B(OMe)3 adsorbed on α-cristobalite SiO2(101) with 4.9 single silanols per nm², coverage 0.61 per nm², intact by RPBE-D3//r2SCAN+rVV10 (remark: the same calculation in r2SCAN+rVV10 missed its lab check) -> adsorption energy E_ads (negative = exothermic) -0.74 eV